First-principles data

Crystal  Symmetry  Case  Functional  Remark  Result  experimental value
β-Ga2O3  C2/m  ε_[100] = -0.8%, uniaxial  PBE0  -  calculated lowest direct band-gap energy E_dir 4.853 eV  unstrained Ga2O3 (β, C2/m): smallest direct gap = 4.9 eV (ARPES)
InAs  I4/m  -  LDA  doubtful  N(E) within ~0.2 eV of EF 0.431 states/eV per atom  -